transition-state theory on rev-vdW-DF2//r²SCAN+rVV10 gives the reaction N-H* + HfCl4 → N-HfCl3* + HCl at a full inhibitor layer of phenol (bound by phenol → C6H5O* + H*; 1.7 per nm²) on NH2/NH-terminated amorphous Si3N4 (4.3 NH2/nm², 4.3 NH/nm²) (1.16 nm² surface unit cell, gas-phase pressure of 10 Pa) (remark: not checked against measurements; its edge-sharing tetrahedra may be unusually reactive; one patch of a glass that a learned potential made; the slab has a lower form; with estimated vibrations) a base-10 logarithm of the per-site net rate in s⁻¹ at 150 °C, assuming no competing reactions of 4.1, a base-10 logarithm of the per-site net rate in s⁻¹ at 250 °C, assuming no competing reactions of 4.1 and a base-10 logarithm of the per-site net rate in s⁻¹ at 350 °C, assuming no competing reactions of 4.1.
transition-state theory on HSE06-D3(BJ)//r²SCAN+rVV10 gives the reaction O-H* + HfCl4 → O-HfCl3* + HCl at a full inhibitor layer of CF3C2H4SH (bound by CF3C2H4SH + OH* → C3H4SF3* + H2O; 3.3 per nm²), less one molecule per cell, on amorphous HfO2 with 6.7 OH per nm² (1.19 nm² cell, gas at 10 Pa) (remark: not checked against measurements; one patch of a glass that a learned potential made; with estimated vibrations) a base-10 logarithm of the per-site net rate in s⁻¹ at 150 °C, assuming no competing reactions of 2.4, a base-10 logarithm of the per-site net rate in s⁻¹ at 250 °C, assuming no competing reactions of 4.0 and a base-10 logarithm of the per-site net rate in s⁻¹ at 350 °C, assuming no competing reactions of 4.1.
transition-state theory on rev-vdW-DF2//r²SCAN+rVV10 predicts that the reaction [C6H6N]* + Mo(CO)6 → [C6H6N]Mo(CO)5* + CO at a full inhibitor layer of aniline (bound by aniline → C6H6N* + ½ H2; 4.5 per nm²) on TiN(100) (clean surface) (1.78 nm² surface unit cell, gas-phase pressure of 10 Pa) (remark: not checked against measurements; from a constrained structure, not a true saddle; the final products' energy is unknown; with estimated vibrations) has a base-10 logarithm of the per-site net rate in s⁻¹ at 150 °C, assuming no competing reactions of -64.3, a base-10 logarithm of the per-site net rate in s⁻¹ at 250 °C, assuming no competing reactions of -52.4 and a base-10 logarithm of the per-site net rate in s⁻¹ at 350 °C, assuming no competing reactions of -44.2.
transition-state theory on HSE06-D3(BJ)//r²SCAN+rVV10 predicts that the reaction MoCl5 → MoCl4* + Cl* at a full inhibitor layer of octylphosphonic acid (bound by OctPO3H2 → OctPO3H2*; 4.5 per nm²) on amorphous Al2O3 film surface with an areal OH density of 7.2/nm² (1.11 nm² surface unit cell, gas-phase pressure of 10 Pa) (remark: not checked against measurements; from a constrained structure, not a true saddle; one patch of a glass that a learned potential made; the final products' energy is unknown; the reference layer relaxed to a lower form; the slab has a lower form; with estimated vibrations) has a base-10 logarithm of the per-site net rate in s⁻¹ at 250 °C, assuming no competing reactions of -46.5, a base-10 logarithm of the per-site net rate in s⁻¹ at 400 °C, assuming no competing reactions of -36.7 and a base-10 logarithm of the per-site net rate in s⁻¹ at 550 °C, assuming no competing reactions of -30.4.
transition-state theory on optB88-vdW//r²SCAN+rVV10 predicts that the reaction Ru(tmm)(CO)3 → Ru(tmm)(CO)2* + CO* (Ru(tmm)(CO)3 = tricarbonyl(trimethylenemethane)ruthenium) at a full inhibitor layer of aniline (bound by aniline → C6H6N* + ½ H2; 4.0 per nm²), less one molecule per cell, on Ru(0001) with a (2×2) overlayer of 0.25 ML O in hcp hollow sites (1.76 nm² surface unit cell, gas-phase pressure of 10 Pa) (remark: not checked against measurements; a higher saddle may lie on the way; from a constrained structure, not a true saddle; the product can fall back, so it assumes a further step that takes 1 s; the top may be a constrained point on the way into the layer; with estimated vibrations) has a base-10 logarithm of the per-site net rate in s⁻¹ at 150 °C, assuming no competing reactions of -6.0, a base-10 logarithm of the per-site net rate in s⁻¹ at 250 °C, assuming no competing reactions of -7.9 and a base-10 logarithm of the per-site net rate in s⁻¹ at 350 °C, assuming no competing reactions of -9.2.
transition-state theory on optB88-vdW//r²SCAN+rVV10 predicts that the reaction O-[C3H9Si]* + Si(NCO)4 → O-Si(NCO)3* + [C3H9Si]NCO at a full inhibitor layer of (dimethylamino)trimethylsilane (bound by SiMe3(NMe2) + H* → SiC3H9* + C2H7N; 0.7 per nm²) on methylated a-SiO2 slab modeling SiOCH, bearing 2.8 Si-CH3 groups and 1.4 OH groups per nm² (1.45 nm² surface unit cell, gas-phase pressure of 10 Pa) (remark: not checked against measurements; one patch of a glass that a learned potential made; the slab may have a lower form; with estimated vibrations) has a base-10 logarithm of the per-site net rate in s⁻¹ at 150 °C, assuming no competing reactions of -20.7, a base-10 logarithm of the per-site net rate in s⁻¹ at 250 °C, assuming no competing reactions of -17.2 and a base-10 logarithm of the per-site net rate in s⁻¹ at 350 °C, assuming no competing reactions of -14.9.
transition-state theory on HSE06-D3(BJ)//r²SCAN+rVV10 gives the reaction Si-H* + Ge2H6 → Si-GeH2(GeH3)* + H2 on Si(110), with one H on each top Si atom (1.25 nm² cell, gas at 10 Pa) (remark: r2SCAN+rVV10 missed its lab check on sticking probabilities; a lower path may exist; with estimated vibrations) a base-10 logarithm of the per-site net rate in s⁻¹ at 150 °C, assuming no competing reactions of -24.8, a base-10 logarithm of the per-site net rate in s⁻¹ at 250 °C, assuming no competing reactions of -19.8, a base-10 logarithm of the per-site net rate in s⁻¹ at 350 °C, assuming no competing reactions of -16.4 and a base-10 logarithm of the per-site net rate in s⁻¹ at 450 °C, assuming no competing reactions of -13.9.
transition-state theory on optB88-vdW//r²SCAN+rVV10 gives the reaction Hf(NMe2)4 → C8H23HfN4* + H* (by C-H scission; Hf(NMe2)4 = tetrakis(dimethylamido)hafnium) at a full inhibitor layer of aniline (bound by aniline → C6H6N* + ½ H2; 2.7 per nm²), less one molecule per cell, on bare tungsten(110) (1.48 nm² surface unit cell, gas-phase pressure of 10 Pa) (remark: not checked against measurements; assumes that the H is carried off; with estimated vibrations) a base-10 logarithm of the per-site net rate in s⁻¹ at 150 °C, assuming no competing reactions of -1.2, a base-10 logarithm of the per-site net rate in s⁻¹ at 250 °C, assuming no competing reactions of -2.3 and a base-10 logarithm of the per-site net rate in s⁻¹ at 350 °C, assuming no competing reactions of -2.9.
transition-state theory on rev-vdW-DF2//r²SCAN+rVV10 gives the reaction CoCp(CO)2 → Co(C5H5)(CO)* + CO* (CoCp(CO)2 = dicarbonyl(cyclopentadienyl)cobalt) at a full inhibitor layer of butanethiol (bound by BuSH → C4H9S* + ½ H2; 6.1 per nm²), less one molecule per cell, on bare Cu(111) (1.48 nm² cell, gas at 10 Pa) (remark: not checked against measurements; the product can fall back, so it assumes a further step that takes 1 s; the top may be a constrained point on the way into the layer; with estimated vibrations) a base-10 logarithm of the per-site net rate in s⁻¹ at 150 °C, assuming no competing reactions of -30.6, a base-10 logarithm of the per-site net rate in s⁻¹ at 250 °C, assuming no competing reactions of -27.3 and a base-10 logarithm of the per-site net rate in s⁻¹ at 350 °C, assuming no competing reactions of -25.0.
transition-state theory on HSE06-D3(BJ)//r²SCAN+rVV10 predicts that the reaction [C4H9S]* + Ru(tmm)(CO)3 → [C4H9S]Ru(tmm)(CO)2* + CO (Ru(tmm)(CO)3 = tricarbonyl(trimethylenemethane)ruthenium) at a full inhibitor layer of butanethiol (bound by BuSH + OH* → C4H9S* + H2O; 5.8 per nm²), less one molecule per cell, on hydroxylated hexagonal La2O3(0001), with 10.0 OH per nm² (1.20 nm² cell, gas at 10 Pa) (remark: not checked against measurements; a higher saddle may lie on the way; a spectator ligand has slipped on or left its metal; an unconfirmed saddle; other bonds change too; the slab has a lower form; the surface has many forms, and lower ones may exist; with estimated vibrations) has a base-10 logarithm of the per-site net rate in s⁻¹ at 150 °C, assuming no competing reactions of -34.7, a base-10 logarithm of the per-site net rate in s⁻¹ at 250 °C, assuming no competing reactions of -28.3 and a base-10 logarithm of the per-site net rate in s⁻¹ at 350 °C, assuming no competing reactions of -24.0.
transition-state theory on rev-vdW-DF2//r²SCAN+rVV10 predicts that the reaction C5H15N2Si* → CH3* + C4H12N2Si* at a full inhibitor layer of tris(dimethylamino)(methyl)silane (bound by SiMe(NMe2)3 → SiC5H15N2* + C2H6N*; 1.3 per nm²) on bare molybdenum(110) (1.54 nm² of surface per supercell) (remark: r2SCAN+rVV10 missed its lab check on layers' densities and losses; a higher saddle may lie on the way; faster ways of decomposing weren't searched; the product can fall back, so it assumes a further step that takes 1 s; the products may lie far above their lowest places; with estimated vibrations) has a base-10 logarithm of the per-site net rate in s⁻¹ at 150 °C, assuming no competing reactions of -3.2, a base-10 logarithm of the per-site net rate in s⁻¹ at 250 °C, assuming no competing reactions of -2.7, a base-10 logarithm of the per-site net rate in s⁻¹ at 350 °C, assuming no competing reactions of -2.4 and a base-10 logarithm of the per-site net rate in s⁻¹ at 450 °C, assuming no competing reactions of -2.2.
transition-state theory on r²SCAN+rVV10 gives the reaction HfCl4 → HfCl3* + Cl* at a full inhibitor layer of butylphosphonic acid (bound by BuPO3H2 → PC4H10O3* + ½ H2; 5.2 per nm²) on bare cubic-phase TaN(100) with a distortion (1.54 nm² surface unit cell, gas-phase pressure of 10 Pa) (remark: not checked against measurements; a structure isn't fully relaxed; from a constrained structure, not a true saddle; its electronic state is in doubt; the final products' energy is unknown; the ideal slab's distortion is peculiar to this cell; with estimated vibrations) a base-10 logarithm of the per-site net rate in s⁻¹ at 150 °C, assuming no competing reactions of -74.2, a base-10 logarithm of the per-site net rate in s⁻¹ at 250 °C, assuming no competing reactions of -60.2 and a base-10 logarithm of the per-site net rate in s⁻¹ at 350 °C, assuming no competing reactions of -50.7.